Calculated properties

- Cd3Hg3S4Se2 [P1], 1 + 1 superlattice: r²SCAN calculated density 6.300 g cm⁻³, mean NN distance 2.573 angstrom, a-axis lattice constant 7.325 angstrom, b 7.347 angstrom, lattice constant c 7.349 angstrom, average distance from Hg to its 4 nearest neighbors 2.605 angstrom